| Compound | Symmetry | System | Method | Remark | ²⁹Si principal hyperfine coupling constant (smallest in magnitude) [MHz] | Middle principal silicon-29 HFC value by magnitude [MHz] | Largest-magnitude principal component of A(²⁹Si) [MHz] |
|---|---|---|---|---|---|---|---|
| 4H-SiC | P63mc | Be on Si's site next to Mg on Si's site, 4H polytype, charge -1, spin 1/2, on the hexagonal site of Si and the hexagonal site of Si, about C1 symmetry, nucleus: Si with 4 C at 1.84 to 1.91 Å, 1.87 Å from the atom with the most spin | HSE | may be spin-contaminated; the isotropic part lacks core polarization | 27.8 | 33.3 | 35.4 |